Simulation summary

4H-SiC | r2SCAN meta-GGA (remark: doubtful: it includes the strain energy of another functional's geometry) | energy difference ΔE with respect to the R3m phase 0.14 meV atom⁻¹